Calculated properties

Q: What does optB86b-vdW give for CaMnRhAsP (Imm2) (remark: doubtful: it includes the strain energy of another functional's geometry)?
A: The energy of mixing ΔE$_{mix}$ (reference states: CaMnRhP$_2$ and CaMnRhAs$_2$, both in space group I-4m2) is -1.872 meV atom⁻¹.